First-principles data

Q: What does DFT-r2SCAN give for trigonal CaNi2InZn2 in P-3m1?
A: The enthalpy of formation is -0.20 eV/atom.

Q: What does DFT (LDA) give for tetragonal CdCoSnSe4 in I-4 (remark: not the ground state; doubtful: it includes the strain energy of another functional's geometry)?
A: The enthalpy of formation is -0.17 eV/atom.